{"compound": "intermetallic Sc₅Ti₂Al₁₃", "space_group": "#123", "method": "r2SCAN meta-GGA", "volume [Å³/atom]": 17.3}
{"compound": "InAlF6", "space_group": "R-3", "method": "a fit to the RPA's screening (on r2SCAN's bands)", "inverse range of the screening [Å⁻¹]": 1.48}
{"compound": "Br₂SSi (010)", "space_group": "#15", "method": "r2SCAN meta-GGA", "surface energy [J/m2]": 0.03}
{"compound": "As₂Be₂Ca₂S", "space_group": "#166", "method": "r2SCAN+rVV10", "bulk modulus [GPa]": 72}
{"compound": "La₂UO₆ (lanthanum uranium oxide)", "space_group": "#12", "method": "r2SCAN meta-GGA", "magnetic moment [μB/atom]": 0.00}
{"compound": "Cu28Be3Ge5", "space_group": "Cm", "method": "r2SCAN meta-GGA", "formation energy [eV/atom]": 0.02}
{"compound": "B₂Mo₃Si", "space_group": "#119", "method": "r2SCAN meta-GGA", "formation energy [eV/atom]": -0.47}
{"compound": "PdPtSi (palladium platinum silicide)", "space_group": "#119", "method": "r2SCAN meta-GGA", "shear modulus [GPa]": 50, "Young's modulus [GPa]": 140}
{"compound": "CsW₂O₆ (cesium tungsten oxide)", "space_group": "#160", "method": "r2SCAN meta-GGA", "largest atomic moment [μB]": 0.35, "magnetisation [T]": 0.04, "size of the spin polarisation at Fermi level [%]": 38, "lead of parallel spins over the best other order [meV per magnetic atom]": 37}
{"compound": "Cs3TlNi2Te3S", "space_group": "P21", "method": "r2SCAN meta-GGA", "bulk modulus [GPa]": 18}
{"compound": "Zr₄Ni₇Si₈ (zirconium nickel silicide)", "space_group": "#111", "system": "Heᵢ center", "method": "DFT (PBEsol)", "binding energy of one added He atom [eV]": -2.41, "volume that one added He atom takes up [Å³]": 5.8, "change of the cell's net moment with one He atom added [μB]": 0.00}
{"compound": "Na₃Be₂ZnP₃ (sodium beryllium zinc phosphide)", "space_group": "#63", "system": "(112) surface", "method": "r2SCAN meta-GGA", "surface energy [J/m2]": 0.76}
{"compound": "GeTe₃Y", "space_group": "#12", "method": "r2SCAN meta-GGA", "shear modulus [GPa]": 9, "Young's modulus [GPa]": 23}
{"compound": "B₃Co₂NiTaW₂ (001)", "space_group": "#14", "system": "spin-paired calculation", "method": "DFT-LDA", "work function [eV]": 4.54}
{"compound": "YCuS₂ (yttrium copper sulfide)", "space_group": "#62", "method": "r2SCAN meta-GGA", "static permittivity that screens a point charge": 14.3}
{"compound": "MnSiN2", "space_group": "Pna21", "system": "(320) surface", "method": "r2SCAN meta-GGA", "remark": "may be polar", "surface energy [J/m2]": 2.12}